Al4C2SeS (I-4) by an independent-particle absorption spectrum (r2SCAN, shifted to HSE06's gap) -> calculated absorption onset relative to the band gap 1.52 eV, Δn at 589 nm 0.079, refractive index at 589 nm 2.59